DFT results

KTaO3 (Pm-3m) (-0.5% biaxial strain in the (110) plane) was studied in DFT-PBEsol (remark: doubtful), where its hole mass (harmonic mean over directions) equals 1.444 m_e.

C6H4ClN3 (Fdd2, no. 43) was studied in rVV10, where its hole mass (harmonic mean over directions) equals 3.830 m_e.

C10H10Cl2CdN6O2 (P-1, no. 2) (+2.4% biaxial strain in the (001) plane) was studied in r2SCAN+D3(BJ) (remark: doubtful), where its hole mass (harmonic mean over directions) equals 2.799 m_e.

C18H4F4N4S4 (P-1, no. 2) (at 4.5 GPa) was studied in r2SCAN+D3(BJ), where its hole mass (harmonic mean over directions) equals 1.198 m_e.

Within TASK, SrLu2HfO6 (R-3) is found to have a hole mass (harmonic mean over directions) of 3.549 m_e.

Within DFT-PBEsol, SiGe11 (C222, no. 21) (remark: doubtful: the gap is so narrow that the bands may be inverted) is found to have a hole mass (harmonic mean over directions) of 0.035 m_e.

Within DFT (r2SCAN), CsCl-type magnesium oxide is found to have a hole mass (harmonic mean over directions) of 1.114 m_e.

MgZnSe2 (Pmc21) was studied in DFT (r2SCAN), where its hole mass (harmonic mean over directions) equals 0.456 m_e.

Within DFT-PBEsol, andalusite (Al2SiO5) is found to have a hole mass (harmonic mean over directions) of 3.055 m_e and a median energy of the optical transitions of 12.54 eV.

Within PBEsol+D3, C3BrN (P21/m) (at 4 GPa) (remark: doubtful) is found to have a hole mass (harmonic mean over directions) of 1.129 m_e.

Ba3AsClBr2 (P4/mmm, no. 123) was studied in DFT (r2SCAN), where its hole mass (harmonic mean over directions) equals 0.377 m_e, its shear modulus (Hill average) equals 16.28 GPa, its Young's modulus (Hill average) equals 41.01 GPa, its elastic constant C11 equals 70.11 GPa and its elastic constant C12 equals 8.66 GPa.

Within r2SCAN+rVV10, C11H24Cl6Al2Te2 (P-1, no. 2) is found to have a hole mass (harmonic mean over directions) of 8.222 m_e.

C10H12O8 (P-1) (at 1.5 GPa) was studied in HSE06+D3(BJ) (remark: doubtful), where its hole mass (harmonic mean over directions) equals 4.871 m_e.

S (sulfur) (Pnnm, no. 58) (-1.5% biaxial strain in the (001) plane) was studied in r2SCAN+D3(BJ), where its hole mass (harmonic mean over directions) equals 1.159 m_e, its energy relative to the unstrained cell equals 1.235 meV/atom and its mean in-plane stress, positive in tension equals -0.438 GPa.

LuLiTe2 (R-3m, no. 166) was studied in DFT-PBEsol, where its hole mass (harmonic mean over directions) equals 0.329 m_e, its shear modulus (Hill average) equals 24.00 GPa, its Young's modulus (Hill average) equals 59.24 GPa, its elastic constant C11 equals 78.89 GPa and its elastic constant C12 equals 20.36 GPa.

Within DFT-PBEsol, In2Al4As5Sb (P3m1) (-0.5% biaxial strain in the (0001) plane) is found to have a hole mass (harmonic mean over directions) of 0.208 m_e, an energy relative to the unstrained cell of 0.560 meV/atom and a mean in-plane stress, positive in tension of -0.688 GPa.

CdMg2I6 (C2/m, no. 12) was studied in rev-vdW-DF2 (remark: doubtful), where its hole mass (harmonic mean over directions) equals 0.746 m_e.

C14H4Br6N4 (P-1, no. 2) was studied in DFT (LDA) (remark: doubtful), where its hole mass (harmonic mean over directions) equals 2.081 m_e.

Ca3STe2 (P-3m1) was studied in rSCAN, where its hole mass (harmonic mean over directions) equals 0.394 m_e.

Within DFT (r2SCAN), SrAlGeH (P3m1) (+1% biaxial strain in the (10-10) plane) is found to have a hole mass (harmonic mean over directions) of 0.235 m_e, an energy relative to the unstrained cell of 1.211 meV/atom and a mean in-plane stress, positive in tension of 1.063 GPa.

BaLa2Nb2O9 (I4/mmm) (+0.5% uniaxial strain along [100]) was studied in DFT-PBEsol (remark: doubtful), where its hole mass (harmonic mean over directions) equals 1.782 m_e.

Mg2Hg2ZnTe5 (R3m) (R3m order with 12% unlike pairs) was studied in DFT (r2SCAN), where its hole mass (harmonic mean over directions) equals 0.202 m_e and its energy relative to the R3m order with 25% unlike pairs equals 0.721 meV/atom.

Within mTASK, YbTlSe2 (P6_3/mmc, no. 194) (remark: 4f levels left out) is found to have a hole mass (harmonic mean over directions) of 0.312 m_e.

Within rVV10, Ge3Cl8 (F-43c, no. 219) (at 2 GPa) is found to have a hole mass (harmonic mean over directions) of 4.671 m_e.

Within rVV10, RuPbO3 (P2_1/m, no. 11) (at 4 GPa) (remark: doubtful: the gap is so narrow that the bands may be inverted) is found to have a hole mass (harmonic mean over directions) of 0.463 m_e.

Sr3MoO6 (P21/c) (+2% biaxial strain in the (100) plane, other dimensions held) was studied in DFT-PBEsol (remark: doubtful), where its hole mass (harmonic mean over directions) equals 4.337 m_e.

Within DFT-PBEsol, Zn2Ba4PNAs2 (Pm, no. 6) (-1% biaxial strain in the (001) plane) is found to have a hole mass (harmonic mean over directions) of 0.260 m_e, an energy relative to the unstrained cell of 1.310 meV/atom and a mean in-plane stress, positive in tension of -0.723 GPa.

CsPbCO3H (P-6m2, no. 187) (at 4.5 GPa) was studied in DFT (LDA), where its hole mass (harmonic mean over directions) equals 0.064 m_e.

Within DFT-PBEsol, Zn3P2O8 (Cmce) is found to have a hole mass (harmonic mean over directions) of 2.455 m_e.

Within DFT (r2SCAN), Zn2HgS3 (P1) is found to have a hole mass (harmonic mean over directions) of 0.588 m_e.

Pb5CdSeTe5 (P3m1) (-0.8% biaxial strain in the (0001) plane) was studied in DFT (r2SCAN), where its hole mass (harmonic mean over directions) equals 0.197 m_e, its energy relative to the unstrained cell equals 0.980 meV/atom and its mean in-plane stress, positive in tension equals -0.536 GPa.

Within DFT (r2SCAN), Li5SbO5 (C2/m, no. 12) (on the lattice of Li5BiO5) (remark: doubtful) is found to have a hole mass (harmonic mean over directions) of 2.807 m_e.